{"compound": "ruthenium diselenide (RuSe2)", "space_group": "P21/m, monoclinic", "method": "r2SCAN+rVV10", "exfoliation energy [meV/Å²]": 24.0, "exfoliation energy [meV/atom]": 83, "layer ionisation energy [eV]": 5.41, "layer electron affinity [eV]": 4.43}
{"compound": "LiSrP3O9", "space_group": "P-1", "system": "(011) surface, ending in Li over half a plane of O, SrO and O, from the bulk band edges", "method": "HSE06 hybrid DFT", "ionization energy [eV]": 7.59}
{"compound": "EuAgP", "space_group": "P63/mmc, hexagonal", "method": "r2SCAN meta-GGA", "theoretical band gap [eV]": 0.00}
{"compound": "BaHf2O5", "space_group": "C2/m", "system": "(010) surface, ending in BaHf2O5 over BaHf2O5", "method": "r2SCAN meta-GGA", "surface energy [J/m²]": 1.10}